Simulation summary

Mg2AsP7 (P1, No. 1)
functional: PBEsol
bulk modulus: 60 GPa

W3NbC4 (Fmm2, No. 42)
functional: PET-OMat-S (machine-learned potential)
bulk modulus: 348 GPa

Ni6Pt (R-3, No. 148)
functional: PET-OMat-S (machine-learned potential)
bulk modulus: 207 GPa

Cu6Y2Ca (P6/mmm, No. 191)
functional: PET-MAD-S 1.6 (machine-learned potential)
bulk modulus: 76 GPa

MoNbGe4 (C2/m, No. 12)
functional: PET-MAD-S 1.6 (machine-learned potential)
bulk modulus: 143 GPa

AgTiHfHg (Cmm2, No. 35)
functional: r2SCAN
bulk modulus: 112 GPa

Cu12AgNiGe2 (Imm2, No. 44)
functional: SevenNet-l3i5 (machine-learned potential)
bulk modulus: 145 GPa

Al4Cu5Ni (Cm, No. 8)
functional: PBEsol
bulk modulus: 135 GPa

Pt2Pd5 (C2/m)
functional: PBEsol
bulk modulus: 229 GPa

Al2AgSrSi (Imm2, No. 44)
functional: PBEsol
bulk modulus: 71 GPa

Ni2PtFe (I4/mmm, No. 139)
functional: PBEsol
bulk modulus: 232 GPa

Rb2GeClBr3 (Immm, No. 71)
functional: PET-MAD-S 1.6 (machine-learned potential)
bulk modulus: 19 GPa

BiCu2Sr2Sb (C2/m, No. 12)
functional: PET-OMat-S (machine-learned potential)
bulk modulus: 44 GPa

MoCoGe (Pnma)
functional: PBEsol
bulk modulus: 244 GPa

Hf5Te6Se2 (C2/m, No. 12)
functional: MACE-MPA-0 (machine-learned potential)
bulk modulus: 47 GPa

Cu3TiTa3 (P-6m2, No. 187)
functional: PET-OMAD-S (machine-learned potential)
bulk modulus: 169 GPa